Simulation summary

## LiCu2SbS4 (I-42m)
DFT-r2SCAN results
hole mass (harmonic mean over directions): 0.357 m_e

## GaNaI4 (I-4)
DFT-PBEsol results
hole mass (harmonic mean over directions): 1.060 m_e
shear modulus (Hill average): 0.69 GPa
Young's modulus (Hill average): 1.99 GPa
elastic constant C11: 5.85 GPa
elastic constant C12: 5.01 GPa

## ScLiTe2 (P3m1)
DFT-PBEsol results
hole mass (harmonic mean over directions): 0.261 m_e
shear modulus (Hill average): 6.90 GPa
Young's modulus (Hill average): 19.39 GPa
elastic constant C11: 66.14 GPa
elastic constant C12: 21.97 GPa

## I8Br3Cl (P1)
HSE06+D3(BJ) results
hole mass (harmonic mean over directions): 0.881 m_e
energy of mixing from I2Br and I2Cl in the C2 structure: 0.613 meV/atom

## AlIn2P2As (P3m1)
N12 results
hole mass (harmonic mean over directions): 0.210 m_e
shear modulus (Hill average): 37.62 GPa
Young's modulus (Hill average): 96.03 GPa
elastic constant C11: 129.3 GPa
elastic constant C12: 46.88 GPa

## Li4K4SeSTe2 (I4mm)
WC results
remark: doubtful
hole mass (harmonic mean over directions): 0.892 m_e

## SnIrS (P21/c)
DFT-r2SCAN results
hole mass (harmonic mean over directions): 0.394 m_e

## BeMgSi2As4 (I-4)
rSCAN results
hole mass (harmonic mean over directions): 0.267 m_e

## FrNa2AsO4 (I-42m)
TASK results
remark: doubtful
hole mass (harmonic mean over directions): 1.540 m_e

## Sn3MgO4 (I4mm)
optB88-vdW results
remark: doubtful
hole mass (harmonic mean over directions): 2.843 m_e

## Zn2Mg2CdS2Te3 (Cm)
DFT-r2SCAN results
remark: doubtful
hole mass (harmonic mean over directions): 0.381 m_e

## Mg2SCl2 (R-3m)
DFT (LDA) results
remark: doubtful
hole mass (harmonic mean over directions): 0.653 m_e

## TaAgCl6 (R-3)
DFT-PBEsol results
remark: doubtful
hole mass (harmonic mean over directions): 2.672 m_e

## TiSi5C6 (P3m1)
rev-vdW-DF2 results
hole mass (harmonic mean over directions): 0.802 m_e

## Zn2HgCdSe4 (I-4)
DFT-PBEsol results
hole mass (harmonic mean over directions): 0.105 m_e
shear modulus (Hill average): 20.92 GPa
Young's modulus (Hill average): 56.02 GPa
highest zone-centre vibration of the computed cell: 218.2 cm⁻¹
energy of mixing from CdZnSe2 and HgZnSe2 in the I-42d structure: 0.328 meV/atom
Poisson's ratio (Hill average): 0.339

## Al2CuAsS2 (I-4m2)
DFT (LDA) results
hole mass (harmonic mean over directions): 0.436 m_e
shear modulus (Hill average): 36.52 GPa
Young's modulus (Hill average): 96.22 GPa
elastic constant C11: 152.8 GPa
elastic constant C12: 42.92 GPa

## Ra3BaF8 (Pm-3m)
DFT-PBEsol results
hole mass (harmonic mean over directions): 3.108 m_e
shear modulus (Hill average): 23.40 GPa
Young's modulus (Hill average): 61.84 GPa
highest zone-centre vibration of the computed cell: 307.2 cm⁻¹
energy of mixing from RaF2 and BaF2 in the Fm-3m structure: 2.252 meV/atom
Poisson's ratio (Hill average): 0.321

## Al2In2PSbAs2 (Pm)
MS1 results
hole mass (harmonic mean over directions): 0.170 m_e
energy of mixing from In2Al2PAs3 and In2Al2PSb3 in the Pmm2 structure: 18.50 meV/atom

## BSiPN4 (R3)
MS0 results
hole mass (harmonic mean over directions): 1.191 m_e

## AlZn2AgTe4 (I-42m)
mBJ results
hole mass (harmonic mean over directions): 0.454 m_e

## AgGeTaO5 (C2/c)
v2-sregTM results
remark: doubtful
hole mass (harmonic mean over directions): 4.514 m_e

## CaAg2Se2 (P-3m1)
DFT (LDA) results
hole mass (harmonic mean over directions): 0.185 m_e
shear modulus (Hill average): 26.21 GPa
Young's modulus (Hill average): 69.74 GPa
elastic constant C11: 108.2 GPa
elastic constant C12: 55.01 GPa

## Pb4SSe2Te (Pmm2)
DFT-r2SCAN results
hole mass (harmonic mean over directions): 0.170 m_e

## CsVOBr4 (C2)
DFT-r2SCAN results
remark: doubtful
hole mass (harmonic mean over directions): 2.991 m_e

## LuNaPo2 (R-3m)
DFT-r2SCAN results
hole mass (harmonic mean over directions): 0.229 m_e

## BaSiSe3 (C2/m)
MGGAC results
remark: doubtful
hole mass (harmonic mean over directions): 1.207 m_e

## ZrSn2S2Se4 (P3m1)
DFT-r2SCAN results
hole mass (harmonic mean over directions): 0.620 m_e

## Zn2Sn3SeSTe3 (Cm)
r2SCAN+rVV10 results
hole mass (harmonic mean over directions): 0.345 m_e

## Si2Sb2TeSe5 (P1)
optPBE-vdW results
hole mass (harmonic mean over directions): 0.670 m_e
highest zone-centre vibration of the computed cell: 508.0 cm⁻¹
energy of mixing from SiSbTe3 and SiSbSe3 in the R-3 structure: 3.025 meV/atom

## ZrHfBr8 (P2)
r2SCAN+D3(BJ) results
remark: doubtful
hole mass (harmonic mean over directions): 1.383 m_e

## AlInO3 (R32)
DFT (LDA) results
remark: doubtful
hole mass (harmonic mean over directions): 1.747 m_e

## Zn2Be2Te3Se (C2)
DFT-PBEsol results
hole mass (harmonic mean over directions): 0.266 m_e
shear modulus (Hill average): 33.09 GPa
Young's modulus (Hill average): 83.55 GPa
highest zone-centre vibration of the computed cell: 489.9 cm⁻¹
energy of mixing from BeZnTe2 and BeZnSe2 in the I-42d structure: 14.22 meV/atom
Poisson's ratio (Hill average): 0.263